antiparallel bilayer of GaSe-type AlSe with its upper layer shifted 5/12 of the cell's long diagonal from AbbA AccA stacking, sites lettered from the bottom, anions in capitals, AbbA BaaB is at 1/3 / r²SCAN+rVV10 (remark: not checked against measurements) / energy vs. the AbbA BaaB stacking 7.01 meV per unit cell / distance from the top atomic plane of the lower layer to the bottom atomic plane of the upper layer 3.436 Å
bilayer of GaSe-type GaInS2 (S-Ga-In-S from the bottom) on GaSe-type GaInS2 (S-In-Ga-S from the bottom) in AbbA CbbC stacking, registry given bottom first, anions in caps / rev-vdW-DF2 (remark: not checked against measurements) / energy vs. the AbbA BaaB stacking -4.91 meV per unit cell / distance from the top atomic plane of the lower layer to the bottom atomic plane of the upper layer 3.010 Å / wavenumber of the rigid-layer shear mode 17.0 cm^-1 / LB mode frequency (rigid-layer approximation) 26.6 cm^-1
bilayer of GaSe-type Ga2SSe (S-Ga-Ga-Se from the bottom) on GaSe in AbbA AccA stacking, stacking order: bottom → top, anions: uppercase, in-plane lattices: strained to match / optB86b-vdW (remark: not checked against measurements; sensitive to the choice of valence shells) / energy vs. the AbbA BaaB stacking 67.79 meV per unit cell / distance from the top atomic plane of the lower layer to the bottom atomic plane of the upper layer 3.795 Å
bilayer of GaSe-type Ga2SeTe (Te-Ga-Ga-Se from the bottom) on GaSe-type Ga2SeTe (Se-Ga-Ga-Te from the bottom) midway between AbbA BaaB and AbbA CbbC stacking, registry given bottom first, anions in caps / HSE06-D3(BJ) on r²SCAN+rVV10 geometries (remark: not checked against measurements; sensitive to the layer spacing, which this method didn't relax) / energy vs. the AbbA BaaB stacking 32.05 meV per unit cell